Calculations on holes in Fe2TiSi [Fm-3m] with r²SCAN + spin-orbit coupling (remark: The undoped crystal's own electrons and holes change the coefficient by 10 μV/K or more up to 10¹⁸ per cm³ at 600 K and up to 10¹⁹ at 900 K, and the second set's often at heavier doping and lower temperature too. Those values hang on the gap, and on giving electrons and holes the same relaxation time) yield a maximum S²σ/τ at 300 K of 8.6 ×10¹⁰ W/(m K² s), a maximum S²σ/τ at 600 K of 34 ×10¹⁰ W/(m K² s) and a maximum S²σ/τ at 900 K of 71 ×10¹⁰ W/(m K² s).
Calculations on orthorhombic Sr3TaP3O [Pnma, No. 62] (absolute temperature 600 K) with r²SCAN+rVV10 yield a cutoff frequency for 50% of the phonon heat transport in 100 nm grains of 48 cm⁻¹ and a cutoff frequency for 90% of the phonon heat transport in 100 nm grains of 92 cm⁻¹.
Calculations on SmCrTeO6 [P-31c] (at 600 K) with r²SCAN+U yield an intragrain lattice thermal conductivity along a for a grain size of 100 nm of 4.0 W/m-K, a b-axis lattice thermal conductivity of a single 100 nm grain of 4.0 W/m-K and a single-grain lattice thermal conductivity κ_l (c axis, 100 nm grain) of 3.1 W/m-K.
Calculations on hexagonal DyAuIn [P-62m, No. 189] with r²SCAN yield an ω_p (E ∥ a) of 1.7 eV and a plasma energy along the c axis of 5.4 eV.
Calculations on cubic double perovskite Ba2ScTaO6 with r²SCAN yield a one-dimensional r.m.s. amplitude of vibration of barium atoms at 298 K of 0.076 Å, a one-dimensional r.m.s. amplitude of vibration of scandium atoms at 298 K of 0.061 Å, a one-dimensional r.m.s. amplitude of vibration of tantalum atoms at 298 K of 0.052 Å and a one-dimensional r.m.s. amplitude of vibration of oxygen atoms at 298 K of 0.084 Å.
Calculations on MgHg2Se2S [Cmc21] with r²SCAN yield a Kurtz–Perry effective second-harmonic generation coefficient d_KP of 30.0 pm/V, a maximum second-order NLO coefficient d for co-polarized fundamental and SH waves of 47.7 pm/V and a Miller δ of 0.123 pm/V.
Calculations on hexagonal K3HoSi2O7 [P63/mcm, No. 193] with r²SCAN yield a one-dimensional r.m.s. amplitude of vibration of potassium atoms at 298 K of 0.122 Å, a one-dimensional r.m.s. amplitude of vibration of holmium atoms at 298 K of 0.065 Å, a one-dimensional r.m.s. amplitude of vibration of silicon atoms at 298 K of 0.068 Å and a one-dimensional r.m.s. amplitude of vibration of oxygen atoms at 298 K of 0.106 Å.
With r²SCAN, we obtain for Mg2HgZn2Se5 [I-4m2] (remark: signs depend on the cell's orientation) a second-order non-linear optical coefficient d31 of -25.5 pm/V.
With r²SCAN+U, we obtain for trigonal NiIr2F9 [P321, No. 150] a NN Ir–F separation of 1.94 Å and a NN Ni–F separation of 2.03 Å.
With r²SCAN, we obtain for triclinic Ce2AuP2O [P-1, No. 2] a formation energy of -1.90 eV/atom.
Calculations on hexagonal SrAgAs [P63/mmc, No. 194] with r²SCAN yield a mean α_L (100 K) of 12.7 ×10⁻⁶ K⁻¹, a mean α_L (200 K) of 15.1 ×10⁻⁶ K⁻¹, a mean α_L (300 K) of 15.6 ×10⁻⁶ K⁻¹, a mean α_L (400 K) of 15.8 ×10⁻⁶ K⁻¹, a mean α_L (500 K) of 15.9 ×10⁻⁶ K⁻¹ and a mean α_L (700 K) of 16.0 ×10⁻⁶ K⁻¹.
With HSE06 + spin-orbit coupling, we obtain for hole transport in scheelite-type YVO4 a thermopower at 600 K for a doping level of 1e+18 cm⁻³ of 815 μV/K, a thermopower at 600 K for a doping level of 1e+19 cm⁻³ of 617 μV/K, a thermopower at 600 K for a doping level of 1e+20 cm⁻³ of 419 μV/K and a thermopower at 600 K for a doping level of 1e+21 cm⁻³ of 226 μV/K.
Calculations on n-type carriers in monoclinic Ge4SiS6 [Cc, No. 9] with r²SCAN + spin-orbit coupling yield a thermopower at 600 K for a doping level of 1e+18 cm⁻³ of -663 μV/K, a thermopower at 600 K for a doping level of 1e+19 cm⁻³ of -465 μV/K, a thermopower at 600 K for a doping level of 1e+20 cm⁻³ of -269 μV/K and a thermopower at 600 K for a doping level of 1e+21 cm⁻³ of -97 μV/K.
With r²SCAN, we obtain for tetragonal Ti3Ni4Bi4 [I-42m, No. 121] (absolute temperature 600 K) a κ_lat (a axis) of 3.8 W/m-K, a κ_ph ∥ b of 3.8 W/m-K and a phonon thermal conductivity parallel to c of 3.5 W/m-K.
Calculations on electrons in SnGe2F6 [C2/c] with HSE06 + spin-orbit coupling yield a thermopower at 900 K for a doping level of 1e+18 cm⁻³ of -706 μV/K, a thermopower at 900 K for a doping level of 1e+19 cm⁻³ of -508 μV/K, a thermopower at 900 K for a doping level of 1e+20 cm⁻³ of -312 μV/K and a thermopower at 900 K for a doping level of 1e+21 cm⁻³ of -132 μV/K.
Calculations on hexagonal Tb3WO6(BO3) [P63, No. 173] with r²SCAN yield a max. EO coefficient r_ij of 1.76 pm/V, a maximum electro-optic figure of merit n³r of 15.2 pm/V and a largest n³r divided by the dielectric constant along the field of 0.96 pm/V.
With HSE06 + spin-orbit coupling, we obtain for tetragonal In2AsP [P-4m2, No. 115] a thermoelectric power of the undoped crystal at 600 K of -515 μV/K and a thermoelectric power of the undoped crystal at 900 K of -326 μV/K.
With r²SCAN, we obtain for BaCa(HPO4)2 [P21/c] an avg. on-site spring constant k of Ba of 92 N/m, an avg. on-site spring constant k of Ca of 115 N/m, an avg. on-site spring constant k of H of 175 N/m, an avg. on-site spring constant k of P of 1031 N/m and an avg. on-site spring constant k of O of 357 N/m.
With r²SCAN, we obtain for monoclinic ZrAs2O7 [C2/c, No. 15] a max. phonon frequency of 1020 cm⁻¹, a DOS-weighted average phonon frequency ω_av of 413 cm⁻¹, a first-moment Debye temperature of 793 K, a maximum phonon gap of 161 cm⁻¹, an E_ZPE of 76.8 meV per atom and a mass-specific isochoric heat capacity at 298 K of 0.505 J/g·K.
Calculations on the Sn 3d5/2 core level of Pb7SnTe8 [Fm-3m] with HSE06 yield a binding energy below the valence band edge of 483.07 eV.
Calculations on BiTeCl [P63mc] (at 300 K) with r²SCAN+rVV10 yield a median phonon group velocity (heat-carrying modes, κ_max direction) of 1.1 km s⁻¹ and a median τ of heat-carrying phonons along the κ_max direction of 17 ps.
Calculations on SrCo2(PO4)2 [P-1] (at 600 K) with r²SCAN+U yield a median MFP of heat-carrying phonons of 15 nm, a median heat-carrier speed of 2.6 km s⁻¹ and a median heat-carrier lifetime of 4.1 ps.
Calculations on cubic CaMgNiH4 [P213, No. 198] with r²SCAN (remark: signs depend on the cell's orientation) yield an e14 coefficient of -0.54 C m⁻².
Calculations on tetragonal LiSiBO4 [I-4, No. 82] (absolute temperature 600 K) with r²SCAN yield a cutoff frequency for 50% of the phonon heat transport in 100 nm grains of 164 cm⁻¹ and a cutoff frequency for 90% of the phonon heat transport in 100 nm grains of 373 cm⁻¹.